[transition-state theory on HSE06-D3(BJ)//r2SCAN+rVV10] amorphous SiO2 with 4.1 OH per nm², reaction Ru(tmm)(CO)3 → Ru(tmm)(CO)2* + CO (Ru(tmm)(CO)3 = tricarbonyl(trimethylenemethane)ruthenium) at a full inhibitor layer of pivalic acid (bound by tBuCOOH + OH* → C5H9O2* + H2O; 2.8 per nm²), less one molecule per cell,, 1.45 nm² cell, gas at 10 Pa (remark: not checked against measurements; one patch of a glass that a learned potential made; the slab has a lower form; with estimated vibrations): log10 of the net rate per site in s⁻¹, ignoring competing reactions (150 °C) = -16.4, log10 of the net rate per site in s⁻¹, ignoring competing reactions (250 °C) = -13.6, log10 of the net rate per site in s⁻¹, ignoring competing reactions (350 °C) = -11.6